We ran B2GP-PLYP-D3(BJ)//ωB97X-D3(BJ) on the gas-phase dissociative ionization e⁻ + GeMeI → GeI⁺ + CH3 + 2 e⁻ (remark: not checked against measurements) and found that its thermochemical threshold E$_{th}$(0 K) is 9.72 eV.
When the gas-phase ion-pair formation e⁻ + GaMe2(Me-amd) → GaMe2⁺ + Me-amd⁻ + e⁻ (Me-amd: N,N'-dimethylacetamidinato) is calculated with PBE0-D3(BJ)//ωB97X-D3(BJ) (remark: not checked against measurements), the thermochemical threshold E$_{th}$(0 K) is 8.38 eV.
When the gas-phase ion-pair formation e⁻ + BBr3(SMe2) → BBr2(SMe2)⁺ + Br⁻ + e⁻ is calculated with ωB97M-V//ωB97X-D3(BJ) (remark: not checked against measurements), the thermochemical threshold E$_{th}$(0 K) is 6.29 eV.
When the gas-phase dissociative electron attachment e⁻ + MoO2(acac) → MoO(acac) + O⁻ (acac: acetylacetonato) is calculated with PBE0-D3(BJ)//ωB97X-D3(BJ) (remark: not checked against measurements; a ground state's spin is unsure), the thermochemical threshold E$_{th}$(0 K) is 4.97 eV.
We ran B2GP-PLYP-D3(BJ)//ωB97X-D3(BJ) on the gas-phase dissociative ionization e⁻ + Sb(NMe2)3 → Sb(NMe2)2 + NMe2⁺ + 2 e⁻ (remark: not checked against measurements; a ground state's spin is unsure; the ion is taken intact, though it has a lower isomer) and found that its thermochemical threshold E$_{th}$(0 K) is 11.17 eV.
We ran r²SCAN-D4//ωB97X-D3(BJ) on the gas-phase dissociative ionization e⁻ + GeF2I2 → GeF2I + I⁺ + 2 e⁻ (remark: not checked against measurements) and found that its thermochemical threshold E$_{th}$(0 K) is 12.85 eV.
We ran CCSD(T)//ωB97X-D3(BJ) on the gas-phase DEA pathway from SnH(SiH$_{3}$) to the fragment anion SiH$_{3}$⁻ and its neutral counterpart SnH (remark: not checked against measurements) and found that its thermochemical threshold E$_{th}$(0 K) is 0.78 eV.
We ran ωB97M-V//ωB97X-D3(BJ) on the gas-phase ion-pair formation e⁻ + HfCl2(NEt2) → HfCl2⁻ + NEt2⁺ (rearranged) + e⁻ (remark: not checked against measurements) and found that its thermochemical threshold E$_{th}$(0 K) is 7.76 eV.